{"compound": "Si (elemental silicon)", "space_group": "Fd-3m", "system": "periodically ordered alloy containing 1 B_Si per 32 Si lattice sites, electrically neutral I-43m cell of Si31B, shear loading along [11-2] on (111), fully relaxed apart from the imposed shear", "method": "r²SCAN", "relative volume change at 1.4% shear strain [%]": 0.0, "relative volume change at 3.5% shear strain [%]": 0.0, "relative volume change at 7% shear strain [%]": -0.1, "relative volume change at 10.5% shear strain [%]": -0.3, "relative volume change at 14% shear strain [%]": -0.5, "relative volume change at 17.5% shear strain [%]": -0.9}
{"compound": "hexagonal Ru (ruthenium metal)", "space_group": "P63/mmc", "system": "stretched equally in all directions within (0001), thickness unconstrained", "method": "r²SCAN", "ΔV/V0 at 12% biaxial strain [%]": 15.7, "ΔV/V0 at 14% biaxial strain [%]": 17.6, "ΔV/V0 at 16% biaxial strain [%]": 18.8}
{"compound": "cubic Cu (copper)", "space_group": "Fm-3m", "system": "under uniaxial tension along [221], all other stress components relaxed", "method": "r²SCAN", "volumetric strain at a tensile strain of 1% [%]": 0.4, "volumetric strain at a tensile strain of 2.5% [%]": 0.9, "volumetric strain at a tensile strain of 5% [%]": 1.7, "volumetric strain at a tensile strain of 6.2% [%]": 1.9, "volumetric strain at a tensile strain of 7.5% [%]": 2.0, "volumetric strain at a tensile strain of 10% [%]": 1.4}
{"compound": "cubic CoSi2 (cobalt disilicide)", "space_group": "Fm-3m", "system": "fluorite-type structure, under a constant hydrostatic pressure of 8 GPa, in shear on (001) along [110], other stresses relaxed, stress and strain counted from the hydrostatic state", "method": "r²SCAN", "remark": "past the first instability in r2SCAN", "relative volume change at 28% shear strain [%]": 1.9, "relative volume change at 31.5% shear strain [%]": 2.5, "relative volume change at 35% shear strain [%]": 3.4, "relative volume change at 38.5% shear strain [%]": 4.2, "relative volume change at 42% shear strain [%]": 4.9}
{"compound": "hexagonal AlN (aluminium nitride)", "space_group": "P63mc", "system": "B4 structure, tensile axis ∥ [2-1-13], uniaxial stress state", "method": "r²SCAN", "volumetric strain at a tensile strain of 1% [%]": 0.5, "volumetric strain at a tensile strain of 2.5% [%]": 1.3, "volumetric strain at a tensile strain of 5% [%]": 2.7, "volumetric strain at a tensile strain of 7.5% [%]": 3.9, "volumetric strain at a tensile strain of 10% [%]": 5.1, "volumetric strain at a tensile strain of 12.5% [%]": 6.3}
{"compound": "Ga2O3", "space_group": "C2/m", "system": "β-gallia-type structure, axes b < c < a, β = 104°, in shear on (100) along [010], other stresses relaxed", "method": "r²SCAN", "remark": "past the first instability in r2SCAN", "relative volume change at 15.8% shear strain [%]": 0.6}